Simulation summary

Formula  Symmetry  Method  Result
GaZnPS  R3m, rhombohedral  the Wannier-Mott model (on r²SCAN's masses and permittivity)  exciton binding energy in the hydrogenic Wannier model 0.028 eV; Wannier exciton Bohr radius aX 35.4 Å
Co5O8  C2/m, monoclinic  r2SCAN  crystallographic density Dx 5.68 g/cm³; decomposition energy (negative if stable) 73 meV/atom; cohesive energy Ec 4.77 eV atom⁻¹; Fermi-level density of states 0.24 per eV per atom
HgCu2Se3  R3m, rhombohedral  r²SCAN+rVV10  average volume per atom 23 Å³/atom
CaB4O7  Pmn21  r2SCAN  effective mass of electrons 2.18 m_e